Calculated properties

## H-terminated Ge(111) (one H per surface Ge atom), etch step (*Ge)SiH2F + HF(g) + H2O(g) → *GeH + H2O(g) + SiH2F2(g) (HF breaking the last Si-Ge back bond, with H2O as the proton's relay), 1.25 nm² surface cell
transition-state theory on r²SCAN+rVV10 results
remark: this method missed its lab check on barriers
log10 of the rate constant of crossing the barrier in s⁻¹ (from the adsorbed state, 25 °C): -1.1
log10 of the rate constant of crossing the barrier in s⁻¹ (from the adsorbed state, 250 °C): 3.6
log10 of the rate constant of crossing the barrier in s⁻¹ (from the adsorbed state, 600 °C): 6.0

## (0001) surface of β-Si<sub>3</sub>N<sub>4</sub> terminated by OH (6.0 nm⁻²) and NH (6.0 nm⁻²), etch step (*N)SiF3 + HCl(g) → *NH + SiClF3(g) (HCl breaking the last Si-N back bond; once the site has reacted with 2 HF), 1.50 nm² surface cell
transition-state theory on HSE06-D3(BJ)//r²SCAN+rVV10 with a ωB97M-V cluster correction results
remark: r2SCAN+rVV10 missed its lab check on barriers; a higher saddle may lie on the way; a proton is already shared or passed in the adsorbed state; other bonds change too; the reference surface relaxed to a lower form; the surface is metastable, as it has a lower form
log10 of the rate constant of crossing the barrier in s⁻¹ (from the adsorbed state, 25 °C): -11.9
log10 of the rate constant of crossing the barrier in s⁻¹ (from the adsorbed state, 250 °C): -1.2
log10 of the rate constant of crossing the barrier in s⁻¹ (from the adsorbed state, 600 °C): 4.5

## GaP(110) (clean surface), reaction Te(C2H5)2(g) → TeC2H5* + C2H5* (dissociative adsorption; TeC2H5 goes to the Ga atom and C2H5 to the P atom) at two bonded surface atoms (bare Ga and bare P), 1.25 nm² supercell
transition-state theory on r²SCAN+rVV10 results
remark: this method missed its lab check on barriers
log10 of the rate constant of crossing the barrier in s⁻¹ (from the adsorbed state, 400 °C): -0.2
log10 of the rate constant of crossing the barrier in s⁻¹ (from the adsorbed state, 550 °C): 2.4
log10 of the rate constant of crossing the barrier in s⁻¹ (from the adsorbed state, 700 °C): 4.1

## hydroxylated monoclinic ZrO2(001), with 7.5 bridging OH per nm², reaction O-H* + TaCl5 → O-TaCl4* + HCl (first ligand exchange), 1.07 nm² cell
transition-state theory on rev-vdW-DF2//r²SCAN+rVV10 results
remark: r2SCAN+rVV10 missed its lab check on barriers; a higher saddle may lie on the way; a lower path may exist; the products lie above the transition state; the saddle may be that of another motion
log10 of the rate constant of crossing the barrier in s⁻¹ (from an intermediate, 100 °C): -3.1
log10 of the rate constant of crossing the barrier in s⁻¹ (from an intermediate, 200 °C): 0.5
log10 of the rate constant of crossing the barrier in s⁻¹ (from an intermediate, 300 °C): 2.9
log10 of the rate constant of crossing the barrier in s⁻¹ (from an intermediate, 400 °C): 4.5

## clean β-Mo<sub>2</sub>N(001) surface, etch step *NH + HBr(g) → Br (on 3 Mo) + *NH-H (HBr splitting its H-Br bond; once the site has reacted with 1 HBr), 1.44 nm² surface cell
transition-state theory on rev-vdW-DF2//r²SCAN+rVV10 results
remark: not checked against measurements; a barrierless path may exist; a higher saddle may lie on the way; a lower path may exist; its electronic state is in doubt; r2SCAN+rVV10's magnetism here may be an artefact; the saddle covers only a later part of the step; the surface is metastable, as it has a lower form
log10 of the rate constant of crossing the barrier in s⁻¹ (from the start of the path, 25 °C): -11.9
log10 of the rate constant of crossing the barrier in s⁻¹ (from the start of the path, 250 °C): -1.2
log10 of the rate constant of crossing the barrier in s⁻¹ (from the start of the path, 600 °C): 4.5

## clean (111) surface of Al, reaction N2H4 → NH2* + NH2* (dissociative adsorption), 1.10 nm² surface cell
transition-state theory on rev-vdW-DF2//r²SCAN+rVV10 results
remark: r2SCAN+rVV10 missed its lab check on barriers; a structure isn't fully relaxed
log10 of the rate constant of crossing the barrier in s⁻¹ (from the adsorbed state, 100 °C): 8.1
log10 of the rate constant of crossing the barrier in s⁻¹ (from the adsorbed state, 200 °C): 9.0
log10 of the rate constant of crossing the barrier in s⁻¹ (from the adsorbed state, 300 °C): 9.6
log10 of the rate constant of crossing the barrier in s⁻¹ (from the adsorbed state, 400 °C): 10.1

## uncovered (110) surface of TiO<sub>2</sub> in the rutile structure, ligand transfer O* + Hacnac → O-H* + acnac* (acnac = 4-iminopent-2-en-2-olate), which hands acnac to a top Ti atom (originally bonded to 5 O), 1.15 nm² surface cell
transition-state theory on ωB97M-V//r²SCAN+rVV10 results
remark: not checked against measurements; sensitive to the slab's thickness
log10 of the rate constant of crossing the barrier in s⁻¹ (from the adsorbed state, 150 °C): 4.6
log10 of the rate constant of crossing the barrier in s⁻¹ (from the adsorbed state, 250 °C): 6.2
log10 of the rate constant of crossing the barrier in s⁻¹ (from the adsorbed state, 350 °C): 7.2

## clean Si(001)-(2×1) apart from the reaction site, reaction SiHCl2* → SiHCl* + Cl* (decomposition of an adsorbed fragment; the group's Cl moves to a surface Si atom that is three or more bonds from its site, and its Si atom bonds to a surface Si atom that is two bonds from its site) at the two atoms of one dimer (Si-SiHCl2 and Si-H), 2.36 nm² surface cell
transition-state theory on RPBE//r²SCAN+rVV10 results
remark: r2SCAN+rVV10 missed its lab check on barriers; a state with two lone dangling bonds may have a lower, spin-polarized form; the reference surface relaxed to a lower form
log10 of the rate constant of crossing the barrier in s⁻¹ (400 °C): 7.1
log10 of the rate constant of crossing the barrier in s⁻¹ (600 °C): 8.3
log10 of the rate constant of crossing the barrier in s⁻¹ (800 °C): 9.1
log10 of the rate constant of crossing the barrier in s⁻¹ (1000 °C): 9.6

## α-cristobalite SiO<sub>2</sub>(101) terminated by 4.9 non-geminal single silanol groups per nm², reaction O-SiHMe2* + O3 → O-SiHMe(OOOMe)* (oxidant's insertion; following O-H* + SiH2Me2 → O-SiHMe2* + H2; the grafted Si is bonded to one O of the surface), 1.63 nm² surface cell
transition-state theory on rev-vdW-DF2//r²SCAN+rVV10 results
remark: not checked against measurements; a lower path may exist; a spin crossing wasn't calculated; one determinant describes ozone poorly; other bonds change too
log10 of the rate constant of crossing the barrier in s⁻¹ (from the adsorbed state, 300 °C): 4.2
log10 of the rate constant of crossing the barrier in s⁻¹ (from the adsorbed state, 400 °C): 5.3

## otherwise H-covered AlN(0001), reaction Ga(C2H5)3(g) + NH2* → NH(Ga(C2H5)2)* + C2H6(g) (exchange with a surface group; the two bonds swap partners) at a surface Al atom, H on three top atoms in four, a neighbouring Al bears H, 1.00 nm² cell
transition-state theory on ωB97M-V//r²SCAN+rVV10 results
remark: not checked against measurements; a higher saddle may lie on the way; a lower path may exist; the saddle covers only a later part of the step; the saddle may be that of another motion; the surface rearranged as it relaxed
log10 of the rate constant of crossing the barrier in s⁻¹ (from an intermediate, 1100 °C): 8.2
log10 of the rate constant of crossing the barrier in s⁻¹ (from an intermediate, 1350 °C): 9.0
log10 of the rate constant of crossing the barrier in s⁻¹ (from an intermediate, 1600 °C): 9.6

## LaF3(0001), ligand transfer F* + AlCl(CH3)2 → CH3* + AlFCl(CH3), which hands CH3 to a top La atom (originally bonded to 9 F; already with 1 CH3 in place of as many F), 1.33 nm² cell
transition-state theory on ωB97M-V//r²SCAN+rVV10 results
remark: r2SCAN+rVV10 missed its lab check on barriers; a higher saddle may lie on the way; a lower path may exist; the products lie above the transition state
log10 of the rate constant of crossing the barrier in s⁻¹ (from the adsorbed state, 150 °C): -13.0
log10 of the rate constant of crossing the barrier in s⁻¹ (from the adsorbed state, 250 °C): -8.1
log10 of the rate constant of crossing the barrier in s⁻¹ (from the adsorbed state, 350 °C): -4.8

## α-Al<sub>2</sub>O<sub>3</sub>(0001), hydroxylated, 15.3 bridging OH groups/nm², reaction O-H* + NiCp2 → O-Ni(C5H5)* + CpH (first ligand exchange), 1.37 nm² surface cell
transition-state theory on rev-vdW-DF2//r²SCAN+rVV10 results
remark: r2SCAN+rVV10 missed its lab check on barriers
log10 of the rate constant of crossing the barrier in s⁻¹ (from the adsorbed state, 100 °C): -12.2
log10 of the rate constant of crossing the barrier in s⁻¹ (from the adsorbed state, 200 °C): -6.8
log10 of the rate constant of crossing the barrier in s⁻¹ (from the adsorbed state, 300 °C): -3.3
log10 of the rate constant of crossing the barrier in s⁻¹ (from the adsorbed state, 400 °C): -0.9

## clean (111) surface of Pd, reaction WF6 → WF5* + F* (dissociative adsorption), 1.05 nm² surface cell
transition-state theory on rev-vdW-DF2//r²SCAN+rVV10 results
remark: r2SCAN+rVV10 missed its lab check on barriers; its electronic state is in doubt
log10 of the rate constant of crossing the barrier in s⁻¹ (from the adsorbed state, 300 °C): 0.0
log10 of the rate constant of crossing the barrier in s⁻¹ (from the adsorbed state, 400 °C): 1.7

## Y<sub>2</sub>O<sub>3</sub>(111) (bixbyite, hydroxylated, 3.1 bridging OH per nm²), reaction OH* + MeOH → OMe* + H2O (surface group's replacement), 1.94 nm² supercell
transition-state theory on rev-vdW-DF2//r²SCAN+rVV10 results
remark: not checked against measurements; the product isn't quite the equation's; the products lie above the transition state
log10 of the rate constant of crossing the barrier in s⁻¹ (from the adsorbed state, 100 °C): 8.6
log10 of the rate constant of crossing the barrier in s⁻¹ (from the adsorbed state, 200 °C): 9.5
log10 of the rate constant of crossing the barrier in s⁻¹ (from the adsorbed state, 300 °C): 10.1
log10 of the rate constant of crossing the barrier in s⁻¹ (from the adsorbed state, 400 °C): 10.5

## dimer-reconstructed (100) face of Si<sub>0.5</sub>Ge<sub>0.5</sub> with OH bound to each dimer's silicon atom and H to its germanium partner, alternating sides along the row, etch step (*GeH)(*Si)2Si(OH) + H2O(g) + H2O(g) → (*GeH)(*Si)Si(OH)2 + *SiH + H2O(g) (H2O breaking the Si-Si back bond, with a second H2O as the proton's relay), silicon atom with starting bonds of 1.66 Å to oxygen, 2.35 and 2.36 Å to silicon and 2.47 Å to germanium, losing the 2.36 Å bond, 1.22 nm² simulation cell
transition-state theory on HSE06-D3(BJ)//r²SCAN+rVV10 results
remark: r2SCAN+rVV10 missed its lab check on barriers; one random arrangement of the alloy
log10 of the rate constant of crossing the barrier in s⁻¹ (from the adsorbed state, 25 °C): -18.9
log10 of the rate constant of crossing the barrier in s⁻¹ (from the adsorbed state, 250 °C): -6.3
log10 of the rate constant of crossing the barrier in s⁻¹ (from the adsorbed state, 600 °C): 0.4

## uncovered monoclinic HfO<sub>2</sub>(-111), reaction CCTBA → CO* + C11H10Co2O5* (dissociative adsorption), 1.31 nm² surface cell
transition-state theory on HSE06-D3(BJ)//r²SCAN+rVV10 results
remark: r2SCAN+rVV10 missed its lab check on barriers; a higher saddle may lie on the way; a lower path may exist; a more strongly bound state lies off this path
log10 of the rate constant of crossing the barrier in s⁻¹ (from the adsorbed state, 100 °C): -13.4
log10 of the rate constant of crossing the barrier in s⁻¹ (from the adsorbed state, 200 °C): -7.6
log10 of the rate constant of crossing the barrier in s⁻¹ (from the adsorbed state, 300 °C): -3.8
log10 of the rate constant of crossing the barrier in s⁻¹ (from the adsorbed state, 400 °C): -1.2